First-principles data

C40 niobium disilicide [P6222, hexagonal], (10-11) surface, terminated by half a layer of Si, with Si beneath by r²SCAN -> surface energy 1.94 J m⁻²
ordered RhIn0.75Ga0.25 [P4/mmm, tetragonal], (1 0 0) surface, terminated by half a layer of Rh, with In3Ga beneath by r²SCAN -> surface energy 1.76 J m⁻²
SrIr2Ge2 [I4/mmm], (001) surface, ending in half a plane of Sr over Ge by r²SCAN -> surface energy 0.95 J m⁻²
Al2Au3Sr [Pnma, orthorhombic], (0 0 1) surface, Au-terminated, with Au and 2 Al beneath by r²SCAN -> surface energy 1.05 J m⁻²
full-Heusler SnZrNi2, (1 1 1) surface, terminated by half a layer of Sn, with Ni beneath by r²SCAN -> surface energy 1.74 J m⁻²
Ag3Sn [Fm-3m], (111) surface, ending in half a plane of Sn over Ag by r²SCAN -> surface energy 0.83 J m⁻²
tuite (tricalcium orthophosphate), (10-11) surface, terminated by half a layer of Ca, with Ca and O beneath by r²SCAN -> surface energy 0.85 J m⁻²
yttrium hypocarbide (Y2C) [P-3m1, trigonal], (0001) surface, Y-terminated, with C beneath by r2SCAN+rVV10 -> surface energy 0.87 J m⁻²
Ba3InB3O9 [R-3, rhombohedral], (11-20) surface, terminated by half a layer of Ba2O2, with Ba beneath by r²SCAN -> surface energy 0.82 J m⁻²
Eu4OBr6 [P63mc, hexagonal], (10-10) surface, Br-terminated, with 2 Br beneath by r2SCAN+rVV10 -> surface energy 0.33 J m⁻²
Rh2B [Pnma], (112) surface, ending in B over B and Rh by r²SCAN -> surface energy 1.98 J m⁻²
AgBSe2 [I-42d, tetragonal], (1 0 2) surface, Se-terminated, with Ag2B2Se2 beneath by r²SCAN -> surface energy 0.25 J m⁻²